- Pt3LiPd (No. 10): GGA-PBEsol volume per atom 14.3 Å3/atom
- W4IrNi (No. 166): GGA-PBEsol volume per atom 16.7 Å3/atom